DFT results

Calculations on the (10-10) surface of Sc3NiAl3Si2 (P-62m) (5.7 Å film) with DFT-PBEsol yield a density of states within about 0.2 eV of the Fermi level of 0.443 states/eV per atom. With r2SCAN+rVV10+SOC, we obtain for the neutral Zn self-interstitial in CdZnTe2 (P3m1) (36-atom cell, from the pure elements) (remark: doubtful: it includes the strain energy of another functional's geometry) a defect formation energy of 1.74 eV. Calculations on a free-standing 2D crystal of WV3Se8 (Cm) (1 layer) with HSEsol yield a net moment of 0.25 μB/atom. Calculations on a (100) slab of Sc5SiS5 (C2/m) (5.5 Å film) with DFT (r2SCAN) yield a work function of 3.91 eV. With rev-vdW-DF2, we obtain for a (100) slab of BaGa3Al (I4mm) (9.1 Å film) (remark: doubtful: it includes the strain energy of another functional's geometry) a surface energy of 0.82 J/m2. Calculations on P on the C site in a sheet of Sc4C2F3 (1 in 8) with hybrid DFT (HSE06) (remark: doubtful) yield a work function of 3.34 eV. With r2SCAN-L, we obtain for Ti4Nb12GaB15 (Fmm2) a density of states within about 0.4 eV of the Fermi level of 0.308 states/eV per atom. With rMS-RPBEl, we obtain for Ge2Si5C (P3m1) a density of states within about 0.4 eV of the Fermi level of 0.061 states/eV per atom. With PET-OMat-S (machine-learned potential), we obtain for Rh on the Sc site in Sc4C3 (I-43d) (1 in 16) a substitution energy of 2.21 eV. With DFT (r2SCAN), we obtain for a neutral missing O atom (site 1 of 6) in MgSc6HfO12 (C2) (40-atom cell, from the pure elements) a defect formation energy of 6.80 eV. With r2SCAN+rVV10+SOC, we obtain for a neutral missing N atom in Sr6AuN (C2/m) (32-atom cell, from the pure elements) (remark: doubtful: it includes the strain energy of another functional's geometry) a defect formation energy of 1.78 eV. Calculations on a sheet of InSbSe (Pm) (4 layers) with HSE06+D3 yield a cleavage energy of 0.23 J/m2. Calculations on Se on the As site in Na3AlAs2 (Ibam) (1 in 16) with DFT-PBEsol yield a substitution energy of -0.40 eV. Calculations on a (100) slab of ScInCrF6 (C2) (11.6 Å film) with SevenNet-l3i5 (machine-learned potential) yield a surface energy of 0.31 J/m2. Calculations on Rb2CuTaS4 (Fddd) with hybrid DFT (HSE06) yield a calculated band gap of 3.41 eV. With DFT-PBEsol, we obtain for a (010) slab of Cs2NH5 (Cm) (6.6 Å film) an electron affinity of 0.83 eV.